crystal & symmetry & method & remark & highest-frequency Γ mode without LO–TO splitting [cm⁻¹] \\
\hline
CdRb2F2Br2 & I4/mmm, no. 139 & HSE06 & without LO-TO splitting & 237 \\
PdRhBa2 & R3m, no. 160 & r2SCAN & without LO-TO splitting & 207 \\